First-principles data

BaPd3Ge (space group No. 74), Au at the Pd position (AuPd) (site 2 of 2), 1/18 substitution; r²SCAN+SOC; density of states within about 0.4 eV of the Fermi energy: 0.403 states/eV per atom
ordered Hf0.5Ti0.5Te2 (space group No. 74), Nb at the Hf position (NbHf), 1/4 substitution; vdW-DF3-opt2; density of states within about 0.4 eV of the Fermi energy: 0.524 states/eV per atom
ScFe4Si2 (space group No. 136), neutral Sc vacancy (VSc), simulation box of 28 atoms; r²SCAN (remark: doubtful: it relaxed to a cell whose proportions differ from the given one's by over 8%); density of states within about 0.4 eV of the Fermi energy: 0.641 states/eV per atom; spin polarisation near the Fermi level: -26.33 %; total spin magnetic moment of the cell: 36.79 μ_B; largest single-site spin moment (m_max): 2.555 μ_B
Hf2IrAl3 (space group No. 194), neutral Al-on-Ir antisite (AlIr), simulation box of 36 atoms; r²SCAN-L; density of states within about 0.4 eV of the Fermi energy: 0.728 states/eV per atom
nickel phosphorus triselenide (space group No. 12); rVV10 (remark: not the ground state); density of states within about 0.4 eV of the Fermi energy: 0.440 states/eV per atom; spin polarisation near the Fermi level: 3.46 %; largest single-site spin moment (m_max): 1.040 μ_B
CoPt2Ni2 (space group No. 160), neutral Co vacancy (VCo), simulation box of 35 atoms; SOGGA; density of states within about 0.4 eV of the Fermi energy: 1.371 states/eV per atom; spin polarisation near the Fermi level: -55.39 %; total spin magnetic moment of the cell: 24.13 μ_B; largest single-site spin moment (m_max): 1.924 μ_B
Ti2Ta2AlC3 (space group No. 156), N at the C position (NC) (site 2 of 6), 16.7% N doping; rSCAN; density of states within about 0.4 eV of the Fermi energy: 0.309 states/eV per atom
Ta2Nb4As3P3 (space group No. 44), neutral As vacancy (VAs) (site 1 of 3), simulation box of 48 atoms; GGA-PBEsol; density of states within about 0.4 eV of the Fermi energy: 0.316 states/eV per atom